Calculated properties

- loss of one H atom from adsorbed CH3CHO to the Ru(0001) surface, leaving CH2CHO* and H*: optB88-vdW//rev-vdW-DF2 (remark: the same calculation in rev-vdW-DF2 missed its lab check) transition-state energy relative to the adsorbed reactant 0.39 eV, energy of the activated complex relative to the reactant in the gas phase -0.83 eV
- reaction C5H6* → C5H5* + H* on the Mo(111) surface: rev-vdW-DF2 (remark: this method missed its lab check) transition-state energy relative to the adsorbed reactant 0.43 eV, energy of the activated complex relative to the reactant in the gas phase -1.88 eV
- loss of one H atom from adsorbed CCHCH2CHCCH2CH2CHO to the Ir(111) surface, leaving CCHCH2CHCCH2CH2CO* and H*: r2SCAN+rVV10//rev-vdW-DF2 (remark: the same calculation in rev-vdW-DF2 missed its lab check) transition-state energy relative to the adsorbed reactant 0.12 eV
- the reaction CO2* → CO* + O* on Rh(111): rev-vdW-DF2 (remark: this method missed its lab check) transition-state energy relative to the adsorbed reactant 0.49 eV, energy of the activated complex relative to the reactant in the gas phase 0.31 eV